At the DFT (PBEsol) level, the band of the O-H stretch of weakly hydrogen-bonded OH bonded to Si (the higher in wavenumber of 2 such; one mode per cell) at the reacting site before the step O-HfI3* + H2S → O-HfI2(SH)* + HI (earlier: HfI4 binds at O-H and loses I as HI) on OH-terminated α-cristobalite SiO2(101) with 4.9 single Si-OH groups per nm² (cell covering 1.6 square nanometres) (remark: not checked against measurements) shows an IR band intensity per simulation cell (electric field along the surface normal) of 1.1 km/mol.
At the DFT (PBEsol) level, the band of the twist of BH2 bonded to two Si (one mode per cell) at the reacting site after the step BH3(g) → BH2* + H* (at neighbouring atoms of two dimers in one row (bare Si and bare Si)) on otherwise H-passivated Si(001)-(2×1) surface (cell covering 2.4 square nanometres) (remark: not checked against measurements; the product may have lower forms; rough, from few k-points) shows an in-plane IR intensity per cell (x + y) of 68 km/mol.
According to r2SCAN+rVV10, the band of the rock of NH2 bonded to Si (one mode per cell) at the reacting site after the step N-HfCl3* + N2H4 → N-HfCl2(NHNH2)* + HCl (earlier: HfCl4 binds at N-H and loses Cl as HCl) on β-phase Si3N4 (0001) surface with areal densities of 6.0 NH2/nm² and 6.0 NH/nm² (cell covering 1.5 square nanometres) (remark: not checked against measurements; the product may have lower forms; less sure, as it couples to atoms that were held) has an IR band intensity per simulation cell (electric field along the surface normal) of 0.4 km/mol.
At the r2SCAN+rVV10 level, the band of the antisymmetric Mo-C stretch of C bonded to Mo and O (the lower in wavenumber of 2 such; 2 modes per cell) at the reacting site after the step Mo(CO)6 → Mo(CO)5* + CO on hydroxylated (-111) face of monoclinic-phase HfO2 with singly coordinated OH at 2.3 nm⁻² and bridging OH at 2.3 nm⁻² (cell covering 1.3 square nanometres) (remark: not checked against measurements; the product may have lower forms) shows an IR band intensity per simulation cell (electric field along the surface normal) of 2.1 km/mol.